Compound & System & Functional & Remark & C_Q(¹⁷O) [MHz] \\
\hline
a-InGaZnO$_4$ (low density, 4.75 g/cc) & O atom (bonded to 1 In and 2 Ga; 2.95 Å from the defect) at an O vacancy holding one H (charge -1; as H on metal; the missing O was bonded to 2 In and 1 Ga; nearest metals Ga at 1.7 Å, In at 2.6 Å, Ga at 3.2 Å, Zn at 3.3 Å and In at 3.5 Å) & HSE06 on r²SCAN geometries & such values missed their lab check; a learned potential made the glass; it may ionize in a larger cell; metals trap two of the electrons, and in HSE06 such forms are almost never as stable as charge +1 & 5.74 \\